Calculated properties

Compound; Functional; Remark; Reaction threshold energy from thermochemistry at 0 K [eV]
gas-phase dissociative ionization e⁻ + Hf(OMe)4(OMe2) → Hf(OMe)4 + Me2O⁺ + 2 e⁻; r²SCAN-D4//ωB97X-D3(BJ); not checked against measurements; 9.94